Computed values

Compound & Case & Functional & Remark & C_Q (e²qQ/h) of ²H [MHz] & η_Q \\
\hline
amorphous ternary oxide containing gallium and zinc in a mole ratio of 5 to 1 & H atom (of a hydroxyl; nearest O at 1.007 and 1.55 Å; its O has Ga at 1.91 Å (which has 5 O), Ga at 1.95 Å (3 O)) at interstitial H (charge -1; as a hydroxyl; nearest metals Ga at 2.4 Å, Ga at 2.5 Å, Ga at 2.6 Å, Ga at 2.6 Å and Ga at 2.9 Å) & LAK on r2SCAN geometries & such values missed their lab check, which had only other elements; a learned potential made the glass; metals trap two of the electrons; includes a lasting rearrangement of the glass & 0.170 & 0.20 \\
a-In–Ga–Zn–O with cation ratio In:Ga:Zn = 2:3:1 & H atom (neighbours In at 1.79 Å (which has 4 O), In at 2.06 Å (5 O); nearest O at 2.47 and 2.64 Å) at interstitial H (charge -1; as H on metal; nearest metals In at 1.8 Å, In at 2.1 Å, Ga at 2.7 Å, Ga at 2.8 Å and In at 3.2 Å) & DFT (r2SCAN) & such values missed their lab check, which had only other elements; a learned potential made the glass; the structure isn't a minimum in HSE06; usually not the lowest form at this charge; includes a lasting rearrangement of the glass & 0.056 & 0.32 \\
amorphous ternary oxide containing gallium and zinc in a mole ratio of 1 to 1 & H atom (of a hydroxyl; nearest O at 0.984 and 1.98 Å; its O has Zn at 1.96 Å (which has 3 O), Zn at 2.13 Å (4 O), Zn at 2.25 Å (4 O)) at an O vacancy holding two H (charge +2; as one H on metal and a hydroxyl; the missing O was bonded to 1 Ga and 2 Zn; nearest metals Ga at 1.7 Å, Zn at 2.1 Å, Zn at 2.1 Å, Zn at 2.9 Å and Zn at 3.8 Å) & DFT (r2SCAN) & such values missed their lab check, which had only other elements; a learned potential made the glass & 0.242 & 0.02 \\
amorphous In-Ga-Zn oxide (In:Ga:Zn = 1:4:1) & H atom (neighbours Ga at 1.63 Å (which has 3 O), Ga at 1.82 Å (4 O); nearest O at 2.50 and 2.70 Å) at an O vacancy holding one H (charge +1; as H on metal; the missing O was bonded to 3 Ga and 1 Zn; nearest metals Ga at 1.8 Å, Ga at 2.0 Å, Ga at 2.4 Å, Zn at 2.6 Å and Ga at 3.6 Å) & HSE06 on r2SCAN geometries & such values missed their lab check, which had only other elements; a learned potential made the glass & 0.088 & 0.20 \\
amorphous ternary oxide containing indium and gallium in a mole ratio of 3 to 1 & H atom (of a hydroxyl; nearest O at 0.979 and 1.98 Å; its O has In at 2.16 Å (which has 5 O), In at 2.36 Å (7 O), In at 2.47 Å (6 O)) at interstitial H (charge +1; as a hydroxyl; nearest metals In at 2.7 Å, In at 2.7 Å, In at 2.8 Å, In at 2.9 Å and In at 3.0 Å) & HSE06 on r2SCAN geometries & such values missed their lab check, which had only other elements; a learned potential made the glass; includes a lasting rearrangement of the glass & 0.254 & 0.05 \\